DFT results

compound  space group  case  theory  remark  result
Ba2Sr3Sb3  P6_3/mcm, No. 193  recoil-free γ-ray resonance absorption by antimony-121  r2SCAN+rVV10  -  Sb isomer shift relative to InSb 1.16 mm/s; Sb quadrupole coupling constant 2.66 mm/s; Sb-site V_zz 6.07 ×10²¹ V/m²; Sb quadrupolar asymmetry parameter η_Q 0.99
BaPt2In  P6_3/mmc, No. 194  -  r²SCAN  -  Im ε_inter at ħω = 0.5 eV 67; Im ε_inter at ħω = 0.75 eV 40; Im ε_inter at ħω = 1 eV 19; Im ε_inter at ħω = 1.25 eV 12; Im ε_inter at ħω = 1.5 eV 10; Im ε_inter at ħω = 2 eV 8.6
CaZnGa2  Cmcm, No. 63  -  r²SCAN  -  absorption cross section per particle volume (C_abs/V) for a small sphere immersed in water, 400 to 700 nm 11 μm²/μm³; absorption cross section per particle volume (C_abs/V) for a small sphere immersed in water, 700 to 1350 nm 4.0 μm²/μm³
Y2NiAuAl6  P4mm, No. 99  -  r²SCAN  -  plasma energy ħω_p 4.64 eV; root-mean-square Fermi velocity 6.59 ×10⁵ m/s; electrical resistivity times electron MFP 16.0 ×10⁻¹⁶ Ω m²; minimum plasma frequency 4.11 eV; maximum plasma frequency 4.88 eV; resistivity scaling figure of merit ρλ for the best axis 15.1 ×10⁻¹⁶ Ω m²
Hf3Rh2C2  I4/mmm  -  r²SCAN  -  Im ε_inter at ħω = 0.5 eV 40; Im ε_inter at ħω = 0.75 eV 27; Im ε_inter at ħω = 1 eV 16; Im ε_inter at ħω = 1.25 eV 13; Im ε_inter at ħω = 1.5 eV 14; Im ε_inter at ħω = 2 eV 18
YCu2Al  P63/mmc  -  r²SCAN  metallic, and in good metals electrons carry most of the heat  ratio of bulk modulus to shear modulus 2.10; longitudinal wave velocity 5.01 km s⁻¹; v_t 2.71 km s⁻¹; average elastic wave velocity v_m 3.02 km s⁻¹; Θ_D 348 K; κ_min 0.87 W/(m K)
TiIr2Zn  Fm-3m  -  r²SCAN  -  free-carrier plasma energy without interband screening 1.61 eV; energy of the lowest plasmon mode 15.37 eV; opaque-surface solar absorptance α_sol 44 %; VLT (10 nm film) 18 %; interband ε_2 averaged over 800–2500 nm 28
Rb2CuAuH6  I4/mmm  -  r²SCAN  -  energy separation between the two highest valence bands 0.87 eV